Computed values

Within DFT-r2SCAN, IrDySi3 (I4mm, tetragonal) is found to have a ρ of 8.60 g/cm3, a signed distance to the hull of all other phases (positive above) of 2 meV/atom and a total DOS at the Fermi energy of 0.25 per eV per atom.
PtPdAs (P-62m, hexagonal) was studied in DFT-r2SCAN, where its theoretical band gap equals 0.00 eV.
Within r2SCAN+rVV10, Sc2CBr2 (R-3m, rhombohedral) is found to have a ρ of 4.37 g/cm3, a signed distance to the hull of all other phases (positive above) of -55 meV/atom and a cohesive energy (E_coh) of 5.33 eV atom⁻¹.
PbCu2ScP2 (P-3m1, trigonal) was studied in DFT-r2SCAN, where its volume per atom equals 17.7 Å³ per atom.
the WC gate on 2.2 nm HfO2 with a 0.75 nm SiO2 interfacial layer and an oxygen plane incorporating 1 C and 2 N was studied in Tsu-Esaki tunnelling with the PBEsol/HSE06 barrier and PBEsol band mass, where its log10(J_G) equals -5.44 A/cm².
Nd2P2SeS (P-1) was studied in DFT-r2SCAN (remark: 4f moments left out), where its magnetization M equals 0.00 μB/atom.
CdB2O4 (P63) was studied in DFT-r2SCAN, where its theoretical E_g (direct) equals 4.25 eV.
Within r2SCAN+rVV10, CaCs2I4 (I4/mmm, tetragonal) is found to have a theoretical E_g (direct) of 4.27 eV.
Within DFT-r2SCAN, the (121) surface of Tm3Cu4Ga4 (Immm) is found to have a r2SCAN molecular adsorption energy of NH3 of -1.20 eV.
Within HSE (32% exact exchange), the Ge dopant in Al38Ga8In2N48 under an applied strain of +0.6% is found to have an energy referenced to the fully relaxed bulk binaries of 28 meV per cation.
The (111) face of PdMoHf2 (Fm-3m, cubic) was studied in r2SCAN+rVV10, where its surface energy γ equals 2.67 J m-2.
The (01-15) face of Sn2Au7Cs4 (R-3m, rhombohedral) was studied in DFT-PBE (remark: perhaps lowered by a distortion), where its surface energy γ equals 0.26 J m-2.
AlLa3CaSi5 (Amm2, orthorhombic) was studied in DFT-r2SCAN, where its ρ equals 4.43 g/cm3, its signed distance to the hull of all other phases (positive above) equals 35 meV/atom, its cohesive energy (E_coh) equals 4.77 eV atom⁻¹ and its total DOS at the Fermi energy equals 0.52 per eV per atom.
PbLi2Cl6 (C2/m, monoclinic) was studied in r2SCAN+rVV10, where its theoretical band gap equals 2.03 eV.
InSe: monolayer InSe with 2 O and 1 H added, and 1 In and 1 Se removed, structure 5daa6f was studied in our DFT code (PBEsol), where its energy difference ΔE with respect to the starting configuration equals -2.90 eV.
The (010) face of WP2 (Cmc2_1, orthorhombic) was studied in DFT-PBE, where its vacuum work function equals 4.91 eV.
RhCu3Cl6 (R3, rhombohedral) was studied in DFT-PBEsol, where its E_f equals -0.54 eV atom⁻¹.
Within DFT-r2SCAN, the (011) face of Cu4Sm3Ge4 (Immm, orthorhombic) is found to have a r2SCAN molecular adsorption energy of H2 of -0.20 eV.
SnSe:Na ([Na] = 10^18.85 cm⁻³, growth temperature 700 °C, anion share 1) was studied in VASP (PBEsol with hybrid band edges) (remark: in holes, at the solubility limit), where its log₁₀ of the upper limit on doping in cm⁻³ equals 20.44.
Within DFT-r2SCAN, Si: the Si(001) surface with 3 O and 2 Si added, structure e4b4a0 is found to have an energy difference ΔE with respect to the starting configuration of -0.55 eV.
AlTlI4 (P2_1/m, monoclinic) was studied in DFT-HSE06, where its theoretical E_g (direct) equals 3.70 eV.
Within RPBE, the Rh overlayer on Ir(111) is found to have a normalized first moment of the d-projected DOS of -1.81 eV, a lowest energy of exchange with the subsurface layer of 0.09 eV and an OH adsorption energy relative to the scaling line of 0.01 eV.
Within DFT-r2SCAN, the (101) face of SnAuNa (Pnma, orthorhombic) is found to have a surface energy γ of 0.48 J m-2.
The (001) face of PdOsZr2As2 (P2_1/m, monoclinic) was studied in PET-MAD, on structures that it relaxed and DFT didn't (remark: on (001), nearest to Pd and Zr), where its E_a(N2(g) dissociative adsorption, MLIP//MLIP) equals 1.29 eV, its dissociation barrier of adsorbed N2 (MLIP, on MLIP-relaxed structures) equals 2.06 eV and its energy of the N2 dissociation transition state, optimised and evaluated with a machine-learned interatomic potential equals 1.29 eV.
ordered W0.75Mo0.25C (P-6m2, hexagonal) was studied in DFT-r2SCAN, where its magnetization M equals 0.00 μB/atom.
Y2O5Se (P-1, triclinic) was studied in DFT-r2SCAN, where its volume per atom equals 15.5 Å³ per atom.
double perovskite LuLiCs2Cl6 was studied in DFT-r2SCAN, where its magnetization M equals 0.00 μB/atom.
ThSrSb (I4/mmm, tetragonal) was studied in r2SCAN+rVV10, where its E_f equals -0.64 eV atom⁻¹.
AlZn2CuTe4 (Pnma, orthorhombic) was studied in r2SCAN+rVV10, where its E_f equals -0.42 eV atom⁻¹.
gamma-SnF2 was studied in optB86b-vdW, where its theoretical band gap equals 3.33 eV.
spinel CdY2Se4 was studied in DFT-r2SCAN, where its magnetization M equals 0.00 μB/atom.
Within DFT (LDA), Nb2K2Rb6O9 (P-1, triclinic) is found to have a volume per atom of 20.4 Å³ per atom.